DFT results

Q: What does r²SCAN give for a (100) film of NbPd (about 9 Å thick (on the ordered crystal's own axes), with Hf for the outermost Nb)?
A: The mean density of states in a window of roughly ±0.2 eV centred on E_F is 0.673 states/eV per atom.